DFT results

At the TASK on r2SCAN geometries level, silicon-doped BAs (F-43m) with a dopant concentration of 5.7×10²⁰ atoms/cm³ (1.56% of the boron replaced) (periodically repeated neutral dopants, lattice constants fixed at the undoped r2SCAN values, no SOC) (remark: not checked against measurements) shows a Fermi level position above the CBM of 0.198 eV.
At the LAK on r2SCAN geometries level, cubic SrTiO$_3$ (Pm-3m) doped with Ta on 12.5% of the Ti sites (2.1×10²¹ cm⁻³) (periodically repeated neutral dopants, lattice constants fixed at the undoped r2SCAN values, no SOC) (remark: not checked against measurements; forms that distort the whole host were lower) shows an ε$_F$ − ε$_c$ for the undoped host with a jellium background at matched electron concentration of 0.221 eV.
At the r²SCAN level, β-Ga2O3 (C2/m) with Ti on 1.67% of the Ga sites (6.3×10²⁰ cm⁻³) (periodic array of neutral dopants, site beside 6 O, at the undoped r2SCAN lattice, no spin-orbit coupling) (remark: not checked against measurements; dopant states pin the Fermi level, so the carrier count is an estimate) shows a Fermi level position above the CBM of 0.312 eV.
At the r²SCAN level, cubic BN (F-43m) doped with S on 6.25% of the N sites (5.3×10²¹ cm⁻³) (periodically repeated neutral dopants, lattice constants fixed at the undoped r2SCAN values, no SOC) (remark: not checked against measurements) shows an ε$_F$ − ε$_c$ for the undoped host with a jellium background at matched electron concentration of 1.132 eV.
At the LAK on r2SCAN geometries level, InGaZnO$_4$ (space group R3m) doped with 1.4×10²¹ cm⁻³ Re on 11.1% of the In sites (Ga and Zn ordered into separate layers, periodic impurities in the neutral charge state, lattice vectors from r2SCAN before doping, SOC off) (remark: not checked against measurements) shows an ε$_F$ − ε$_c$ for the undoped host with a jellium background at matched electron concentration of 1.312 eV.
According to TASK on r2SCAN geometries, chlorine-doped P6₃mc GaN with 1.39% substitution on the nitrogen sublattice (6.1×10²⁰ dopant atoms/cm³) (periodically repeated neutral dopants, lattice constants fixed at the undoped r2SCAN values, no SOC) (remark: not checked against measurements) has a Fermi energy referenced to the CBM (RBA, dopant-free host, same electron density) of 1.325 eV and a N(E$_F$) of the undoped host with rigid bands filled to the same electron concentration of 2e+21 per eV per cm³.
At the LAK on r2SCAN geometries level, cubic SrTiO$_3$ (Pm-3m) doped with La on 12.5% of the Sr sites (2.1×10²¹ cm⁻³) (periodically repeated neutral dopants, lattice constants fixed at the undoped r2SCAN values, no SOC) (remark: not checked against measurements; forms that distort the whole host were lower) shows an ε$_F$ − ε$_c$ for the undoped host with a jellium background at matched electron concentration of 0.221 eV.
At the LAK on r2SCAN geometries level, bulk ZnTe (F-43m) in which I substitutes for 6.25% of the Te (N_I = 1.1×10²¹ cm⁻³) (periodic doping, neutral charge state, lattice vectors held at pristine r2SCAN+rVV10 values, SOC off) (remark: not checked against measurements; the sampled k-points may miss some valleys) shows an ε$_F$ − ε$_c$ for the undoped host with a jellium background at matched electron concentration of 0.570 eV.
At the r²SCAN level, heavily arsenic-doped ZnO (P63mc, 2.78% of the zinc replaced, 1.2×10²¹ dopant atoms/cm³) (neutral dopants repeated periodically, r2SCAN lattice constants of the undoped host, site symmetry m (C$_s$), SOC neglected) (remark: not checked against measurements; another form is close in energy, and other methods may prefer it) shows a Fermi level position above the CBM of 0.978 eV.
According to TASK on r2SCAN geometries, MgZnO$_2$ (Pmc21) with 6.25% of the Zn sites occupied by In (1.3×10²¹ cm⁻³) (ordered alloy supercell, periodic charge-neutral doping, pristine r2SCAN lattice constants, SOC not included) (remark: not checked against measurements) has a Fermi energy referenced to the CBM (RBA, dopant-free host, same electron density) of 1.021 eV and a N(E$_F$) of the undoped host with rigid bands filled to the same electron concentration of 2.3e+21 per eV per cm³.
At the LAK on r2SCAN geometries level, bulk BAs (F-43m) in which Se substitutes for 3.12% of the As (N_Se = 1.1×10²¹ cm⁻³) (periodically repeated neutral dopants, lattice constants fixed at the undoped r2SCAN values, no SOC) (remark: not checked against measurements) shows an ε$_F$ − ε$_c$ for the undoped host with a jellium background at matched electron concentration of 0.292 eV.
At the r²SCAN level, GaAlAs2 (P-4m2) with S on 3.12% of the As sites (6.8×10²⁰ cm⁻³) (ordered alloy, periodic array of neutral dopants, at the undoped r2SCAN lattice, no spin-orbit coupling) (remark: not checked against measurements; the sampled k-points may miss some valleys) shows an ε$_F$ − ε$_c$ for the undoped host with a jellium background at matched electron concentration of 0.434 eV.